Computed values

formula, symmetry, system, theory, remark, result
TmCd2, P6/mmm, "(10-10) surface, ending in Cd over Tm", DFT-r2SCAN, -, WF 4.44 eV
V2AlC MAX phase, P63/mmc, dilute Pt solute, DFT-r2SCAN, it replaces Al; with a chemical potential of -0.67 eV for the replaced atom, solution enthalpy referenced to the pure solute element -1.08 eV
wurtzite GaN, -, "Cl diffusing interstitially, 1+ charge state", DFT-HSE06, this method missed its lab check, three-dimensional diffusion barrier 1.16 eV
(110)-oriented monoclinic Ag2Sn3Se4 surface, No. 12, "Sn termination above AgSe, from the bulk band edges", DFT-HSE06, -, conduction band minimum below the vacuum level 4.15 eV
monoclinic Na3ScF6, No. 14, native F interstitial (F_i), DFT-HSE06, -, (1+/0) CTL above the VBM 1.00 eV; (1+/0) CTL below the CBM 8.33 eV; (0/1−) CTL above the VBM 2.46 eV; (0/1−) CTL below the CBM 6.87 eV
cubic diamond (C), -, F interstitial (F_i), DD-RSH-CAM, -, (1+/0) CTL above the VBM 3.80 eV; (1+/0) CTL below the CBM 1.77 eV
MnSn2F6, P-3m1, -, DFT-HSE06, -, calculated Eg (monolayer) 4.43 eV
(131)-oriented monoclinic Sr5CaSe6 surface, No. 12, "Sr5CaSe6 termination above Sr5CaSe6, from the bulk band edges", DFT-HSE06, -, conduction band minimum below the vacuum level 2.02 eV
(111)-oriented cubic TiRuRhGa surface, No. 216, "half a layer of Ti termination above Rh and, on the other side, half a layer of Ti termination above Ru", DFT-r2SCAN, -, average surface formation energy 2.89 J/m^2; azimuthally averaged mean surface stress (tensile > 0) 1.3 N/m
(110)-oriented tetragonal BaLa2PtO5 surface, No. 127, "half a layer of Ba2O2 termination above La, from the bulk band edges", DFT-r2SCAN, -, conduction band minimum below the vacuum level -0.15 eV
CoAsS, Pmn21, "Br on S's site, in the growth that favours it most", r2SCAN with HSE06 band edges, further charges may be stable, defect formation enthalpy with the Fermi energy at midgap 1.87 eV
bixbyite In2O3, -, vacancy–H complex (v_In–H_i), PBE0, -, binding energy Eb (energy cost of separating the pair) for v_In^3- + H_i^1+ ⇌ (v_In–H_i)^2- 2.55 eV
β-BaCu4S3, -, "Pm substituting for Cu (PmCu), Wyckoff site 8f, x = 0, y = 0.09, z = 0.52, optimal growth conditions for forming this defect", r2SCAN with HSE06 band edges, "further charges may be stable; The perfect crystal gains by a distortion that a defect or a carrier set off in another calculation, so it is probably unstable at 0 K, and these numbers are for the undistorted form", ΔEf(q = +2) with the Fermi energy at the VBM 1.03 eV; ΔEf(q = +1) with the Fermi energy at the VBM 1.87 eV; ΔEf(q = 0) with the Fermi energy at the VBM 2.75 eV
hexagonal ZnSe, -, "Al substituting for Zn (AlZn), Δμ at the growth limit of lowest defect ΔHf", r2SCAN with HSE06 band edges, -, defect formation enthalpy with the Fermi energy at midgap -0.25 eV
(111)-oriented rock salt HfN surface, -, "N termination above Hf and, on the other side, Hf termination above N", DFT-r2SCAN, -, average surface formation energy 2.61 J/m^2; azimuthally averaged mean surface stress (tensile > 0) -2.1 N/m
(001)-oriented orthorhombic In4AsP3 surface, No. 38, "half a layer of In termination above AsP, from the bulk band edges", r2SCAN+rVV10, -, IP 4.83 eV